Calculated properties

1. magnesium zinc cadmium oxide Mg2ZnCdO4 in C2/m, same cell size and shape as Mg2ZnGeO4: DFT (LDA) theoretical band gap Eg 1.85 eV
2. C4H12AgN2O6 in C2/c: vdW-DF-C09 DOS within ~0.4 eV of EF 0.107 states/eV per atom
3. copper(I) tetracyanoborate in P-43m: DFT-HSE06 V/N 16.1 Å^3/atom
4. LiLu2NbO6 in P21/c, +0.8% biaxial strain in the (010) plane: DFT-PBEsol CBM effective mass 1.26 m_e
5. Ca2Si3O8 in C2/m, +1% biaxial strain in the (001) plane: DFT-HSE06 longest Ca–neighbour distance in the first coordination sphere 2.493 angstrom, perpendicular strain ε⊥ along the (001) normal -0.843 %
6. MnFe3PtNi in Pmm2: DFT-PBEsol (remark: doubtful) minimum optical phonon frequency ω_min at the Γ point (imaginary modes negative) 88.61 1/cm
7. CaSn2Te3 in P-3m1, -1% biaxial strain in the (0001) plane: DFT-PBEsol CBM effective mass 0.15 m_e
8. scandium gallium nitride Sc5GaN6 in C2/m, (001)-plane biaxial strain: +3%: DFT-r2SCAN (remark: doubtful) CBM effective mass 0.34 m_e